Calculated properties

Formula	Symmetry	Method	Remark	ΔH_mix relative to Li2O (P42/mnm) and Ag2O (P42/mnm) [meV atom⁻¹]
orthorhombic LiAg3O2	Amm2	MACE-MPA-0 (machine-learned potential)	doubtful: the cell and its end members may not have kept one structure	-49.25